First-principles data

Calculations on a Ge substitutional on C (site 4 of 6) in zirconium tantalum aluminum carbide Zr₂Ta₂AlC₃ [P3m1, no. 156] (1 in 24) with optPBE-vdW yield an energy of substitution of 4.02 eV. With MACE-MPA-0 (machine-learned potential), we obtain for a neutral Si vacancy in Nb₁₀Si₆C [P3̄1m, no. 162] (34-atom cell, from the pure elements) a formation energy E_f of 3.18 eV.